DFT results

We ran r2SCAN meta-GGA on ZnCr2N3 [Immm] and found that its enthalpy of formation is -0.4 eV per atom.
When Ti₂O₃ [C2/m, no. 12] is calculated with r2SCAN meta-GGA, the incompressibility is 193 GPa. In experiments on Ti2O3 (α-Al2O3 type, R-3c), the bulk modulus is 207.29 GPa (300 K, adiabatic, Hill average of single-crystal constants, ultrasonic pulse).
We ran r2SCAN meta-GGA on YGeSiH₄BrF₂ [P2/m, no. 10] and found that its computed energy gap is 2.8 eV.
We ran r2SCAN meta-GGA on Ca₂MgPd₂ [Immm, no. 71] and found that its middle principal plasma frequency normalised by the highest is 0.95, its total solar absorptance of a smooth, flat surface is 35 %, its visible light transmittance of a film 10 nm thick is 47 %, its LSPR quality factor −ε′/ε″ (λ = 633 nm) is 0.86, its reflectivity R(λ = 633 nm) is 65 % and its reflectance difference between polarizations at 633 nm is 21 points.
We ran HSE06 hybrid DFT on Li2Mg3SnS6 [C2/m] and found that its computed energy gap is 2.0 eV.
We ran r2SCAN, averaged at 300 K, over all directions on InAl₃O₆ [Pna2₁, no. 33] and found that its average effective mass of holes is 7.61 m_e.
We ran HSE06 hybrid DFT on Cs2Cu2GeTe4 [Ibam] and found that its computed energy gap is 1.1 eV.
When La₈(N₃)N₄F₁₁ [C2/m, no. 12] is calculated with r2SCANh, the enthalpy of formation is -3.1 eV per atom.
We ran HSE06 hybrid DFT on Zn8Si18O41(BO3)2 [C2] and found that its computed direct band gap is 5.86 eV.
When the LiGaAl₃P₃Se₂(010) surface [Cmc2₁, no. 36] is calculated with r2SCAN meta-GGA, the E_vac − E_VBM is 5.4 eV.
We ran Meep, on r2SCAN with the gap of HSE06 on ScInMoO₆ [Pnc2, no. 30] and found that its WGP extinction ratio at 248 nm is 39.5 dB and its TM transmittance of the wire-grid polarizer at 248 nm is 43 %.
We ran G0W0 from r2SCAN on CsBiO3 [Pm-3m] and found that its band narrowing at EF from r2SCAN to G0W0 is 2 %, its G0W0 occupied bandwidth (r2SCAN starting point) is 11.75 eV and its quasiparticle residue ZF at the Fermi surface in G₀W₀ starting from r2SCAN is 0.50.
When the CaMoO₄(101) surface [I4₁/amd, no. 141] is calculated with r2SCAN meta-GGA, the E_surf is 0.5 J m⁻².
We ran r2SCAN+rVV10 on CuCdAl₃Sb₄ [P-43m, no. 215] and found that its volume per atom is 27 Å^3/atom.
When In₂MoO₆ [Pbcn, no. 60] is calculated with r2SCAN meta-GGA, the volume per atom is 12 Å^3/atom.
We ran r2SCAN meta-GGA on Ra3AlN3 [P63/m] and found that its enthalpy of formation is -0.7 eV per atom.